Simulation summary

Q: What does PBEsol give for LaZnSi [I41md]?
A: The electronic DOS in a window of about ±0.4 eV centered on the Fermi energy is 0.653 states/eV per atom.